Calculated properties

| formula | symmetry | case | functional | remark | result |
|---|---|---|---|---|---|
| clean Ru(10-10) surface | - | reaction MoO2Cl2 → MoOCl2* + O*, surface cell area 0.92 nm² | r2SCAN+rVV10 | not checked against measurements; r2SCAN+rVV10's magnetism here may be an artefact | reaction energy before product desorption, relative to the separated reactants, with the surface annealed -4.32 eV |
| AlN with dual cation substitution by Mg (16.7%) and Ta (8.33%) in the layered-hexagonal (h-BN-type) phase, layers held planar | - | in-plane cell vectors of the wurtzite phase's (0001) plane scaled by -2% biaxial strain, one special quasi-random Al36Mg8Ta4N48 cell | r2SCAN+rVV10 | - | effective number of nearest neighbors of N 3.4; mean bond length of nitrogen atoms 1.821 angstrom |
| diamond cubic Si | Fd-3m | Au on Si's site next to N on Si's site, charge -1, Cs symmetry | PBEsol at r2SCAN's lattice | - | N–Si separation averaged over 3 neighbours of the defect's nitrogen atom (64-site supercell, single-k-point sampling) 1.852 angstrom |
| O-doped wurtzite Ga0.75Sc0.25N with O on 6.25% of anion sites and charge-compensating vacancies on 2.08% of cation sites | - | stress-free, single Ga35Sc12N45O3 special quasirandom structure, collective polarization reversal through the hexagonal-BN-like intermediate | DFT (LDA) | - | spontaneous polarization Ps (half the switched charge along c) 119.2 μC cm⁻² |
| AuCd-type MoPt | - | - | r2SCAN+SOC | not checked against measurements | squared Drude plasma frequency (ħω_p)² along a 25.9 eV²; squared Drude plasma frequency (ħω_p)² along b 38.0 eV²; squared Drude plasma frequency (ħω_p)² along c 10.6 eV² |
| aqueous cleavage of the Si-O bond of Si(OH)2-O in the ring Si(OH)2O(Si(OH)2O) (a cluster model of strained SiO2) by F⁻ | - | 3 added explicit waters, c(etchant) = 1 mol/L, along the associative path | ωB97M-V/SMD//B3LYP-D4 | this method missed its lab check; the change with temperature is unreliable | activation free energy at 80 °C (largest rise from the reactants or any earlier minimum) 32.6 kJ/mol; log10 k (Eyring, per bond, k in s⁻¹, 80 °C, 1 M etchant) 8.1 |
| Mo in place of one Ti atom 4.5 Å below the Ti(0001) surface | - | - | rev-vdW-DF2 | this method missed its lab check on pure metals; magnetic, but relaxed without spin; run without spin, though it may be magnetic | substitution energy E_sub (Mo on the Ti site, elemental solid reference states) 0.42 eV |
| amorphous In-Ga-Zn oxide (In:Ga:Zn = 4:1:1) | - | H atom (neighbours Zn at 1.74 Å (which has 3 O), In at 2.32 Å (5 O), In at 2.37 Å (5 O); nearest O at 2.50 and 2.64 Å) at interstitial H (charge -1; as H on metal; nearest metals Zn at 1.7 Å, In at 2.3 Å, In at 2.4 Å, In at 2.5 Å and In at 3.0 Å) | DFT-r2SCAN | such values missed their lab check, which had only other elements; a learned potential made the glass; usually not the lowest form at this charge; includes a lasting rearrangement of the glass | ²H NMR quadrupolar coupling parameter C_Q 0.031 MHz; asymmetry ηQ of the quadrupole coupling tensor 0.14 |
| the aqueous oxidation of the Si-Si bond of Si(OSiH3)3-SiH3 (a cluster model of silicon under its native oxide) by H2O2 | - | 3 further explicit waters, etchant at 1 mol/L, one-step oxidation | ωB97M-V/SMD//B3LYP-D4 | this method missed its lab check | free energy of the pre-reaction complex with respect to the isolated reactants at 25 °C 40.3 kJ/mol; Gibbs energy of the transition state relative to the separated reactants (2 Si-O bonds form, Si-Si breaks, O-O breaks and 4 H transfers, 25 °C) 114.8 kJ/mol; ΔG of the product complex vs. separated reactants (25 °C) -512.7 kJ/mol |
| removal of one neutral fluorine atom from gaseous WHF⁻ to leave WH⁻ | - | - | ωB97M-V//ωB97X-D3(BJ) | not checked against measurements; a ground state's spin is unsure | fragmentation energy at 0 K 5.98 eV |
| O_i in a-In-Zn-O (In:Zn = 5:1) | - | at a site where it rests at charge 0 as a peroxide ion, with O bonded to Zn at 1.98 Å, Zn at 2.05 Å, In at 2.22 Å, and O bonded to Zn at 2.01 Å, In at 2.42 Å, In at 2.44 Å | HSE06 (relaxed in HSE06) | a learned potential made the glass; not checked against measurements, and a related check on crystals missed; one site in one model; includes a lasting rearrangement of the glass | trap depth Ec − Et (-1/-2) 0.96 eV; trap level Et − Ev (0/-2) 1.53 eV; trap level Et − Ev (-1/-2) 1.01 eV |
| 2×1 reconstruction of the clean Si(001) surface | - | reaction SnH4(g) → SnH3* + H* (dissociative adsorption) at the two atoms of one dimer (bare Ge and bare Ge), 2.36 nm² supercell | HSE06-D3(BJ)//r2SCAN+rVV10 | not checked against measurements | pre-reaction adsorption energy, negative when bound -0.70 eV; E_rxn (product vs. separated reactants) -2.12 eV |
| TiN(001)/monoclinic HfO2(010)/TiN(001) capacitor | - | O atom (bonded to 2 Hf at 1.97 to 2.10 Å and 1 Ti at 2.08 Å; 3.0 Å from the defect's centre; 2.0 Å into the monoclinic HfO2(010) from the electrode's outer plane) at interstitial F (2.0 Å into the monoclinic HfO2(010) from the electrode's outer plane) in a stack | PBEsol ΔSCF on r2SCAN geometries | atoms' shifts narrowly missed their lab check; one small model of the interface; the stack has a lower, rebuilt form; includes a wider rearrangement of the stack; atoms move off their sites; the oxide's binding energies are probably too high | EB(O 1s) relative to EF, calibrated to one measured peak 530.80 eV |
| perovskite LaAlO3 | - | (001) film at +1% biaxial strain, space group Imma | r2SCAN+rVV10 | not checked against measurements | strain energy with respect to the stress-free structure 11.0 meV per formula unit; mean biaxial stress (negative if compressive) 3.4 GPa |
| Al2O3 | - | recoiling O atom, corundum structure, bonded to 4 Al, 190-atom cell at 0 K, kicked along [0.96 -1 0.04 0.74], 29° from pointing at a bonded neighbour, on a line that passes 0.8 Å from the O atom 2.6 Å ahead | r2SCAN molecular dynamics | - | highest kinetic energy reached by any atom except the primary knock-on atom after a recoil of 42.8 eV 9.4 eV; highest kinetic energy reached by any atom except the primary knock-on atom after a recoil of 46.9 eV 12.6 eV; highest kinetic energy reached by any atom except the primary knock-on atom after a recoil of 51.4 eV 16.4 eV |
| 4H-SiC | - | point defect Rh_{i}, M_tot = 2 μ_B at q = +1, M_tot = 1 μ_B at q = 0, metastable state at q = +1 | DFT-HSE06 | - | trap level Et − Ev (+1/0) 0.84 eV; trap depth Ec − Et (+1/0) 2.30 eV |
| loss of one H atom from adsorbed CHNH to the Mo(111) surface, leaving HCN* and H* | - | - | optB88-vdW//rev-vdW-DF2 | the same calculation in rev-vdW-DF2 missed its lab check | barrier height from the adsorbed reactant to the transition state 0.92 eV |
| formation of [VOF4(H2O)]⁻ and H2O from [VOF3(OH)(H2O)]⁻ and HF in aqueous media | - | - | ωB97M-V/SMD//B3LYP-D4 with 12 explicit outer waters plus a DLPNO-CCSD(T) correction found without them | not checked against measurements, and ωB97M-V/SMD's mean absolute error on binding constants is 1.8 log units | decimal logarithm of the equilibrium constant K at 25 °C 3.4 |
| one Cu atom on a suspended 1H-MoS2 monolayer having a single upper-face S vacancy, with 4% biaxial tensile strain | - | binding site reached from above the sheet | r2SCAN+rVV10 | this method missed its lab check | Δz from the sheet mid-plane (positive upward) 1.67 angstrom |
| SiI3N(CH3)2(a) → SiI2N(CH3)2(a) + I(a) on the Si-terminated (10-12) face of NbSi2 | - | - | harmonic transition-state theory on RPBE//rev-vdW-DF2 | further bonds break past the saddle; the reactant is unbound in this method, so this means little | log10 of the forward rate constant in s⁻¹ at 200 °C 11.2; log10 of the forward rate constant in s⁻¹ at 300 °C 11.4; log10 of the forward rate constant in s⁻¹ at 400 °C 11.5 |
| amorphous phase of In-Ga-Zn-O with 3:1:1 cation stoichiometry | - | O atom (bonded to 4 In; 2.57 Å from the defect) at an O vacancy (charge 0; the missing O was bonded to 4 In; nearest metals In at 1.9 Å, In at 2.0 Å, In at 2.6 Å, In at 2.6 Å and In at 3.6 Å) | HSE06 on r2SCAN geometries | such values missed their lab check; a learned potential made the glass | ¹⁷O quadrupole coupling C_Q (eQV_zz/h) -1.59 MHz |
| an isolated pair of neutral Co and Te atoms | - | lowest electronic state found, relative to the separate atoms | scalar-relativistic PBE0 | not checked against measurements | interatomic potential energy U(r) at r = 2.2 Å -2.435 eV |
| α-cristobalite SiO2(101) surface with 4.9 single silanol groups per nm² | - | C atom (in a molecule with no bond to the surface; bonded to 3 H and C; one of 4 alike) of intact adsorbed Si(OEt)4, surface coverage 0.61 nm⁻² | r2SCAN on r2SCAN+rVV10 geometries | - | Bader charge on C in the ground state 0.03 e; net Bader charge of the core-ionized carbon atom, core-hole charge included -1.12 e; screening electrons gained by the adsorbate with the core hole (Bader count, which overstates charge transfer) 0.05; highest minus lowest initial-state C 1s core-level shift (CLS) among like atoms 0.39 eV |
| aqueous Ge–O bond hydrolysis in the SiGe oxide cluster model Ge(OH)3-OSiH3 | - | +3 explicit H2O, pure H2O, associative | ωB97M-V/C-PCM//B3LYP-D4 | this method missed its lab check | activation free energy at 25 °C (largest rise from the reactants or any earlier minimum) 55.4 kJ/mol; decadic logarithm of the Eyring–Polanyi rate per bond in s⁻¹ at 25 °C in neat water 3.1 |